Simulation summary

According to PET-MAD-S 1.6 (machine-learned potential), Sc2AlN3 (C2/m, #12) (sheared by +2.25% between the [010] and [100] axes) has an energy relative to the unstrained cell of 2.380 meV/atom and a shear stress of 3.287 GPa.